Simulation summary

Within r2SCAN+rVV10, HfCl4 adsorbed on a full inhibitor layer of butanethiol (bound by BuSH + OH* → C4H9S* + H2O; 3.8 per nm²), less one molecule per cell, on surface-hydroxylated (-111)-oriented monoclinic HfO2 carrying 2.3 terminally bound and 2.3 bridged OH per nm² (supercell area of 1.31 nm²) (remark: not checked against measurements) is found to have a molecular adsorption energy (negative if bound) of -2.05 eV.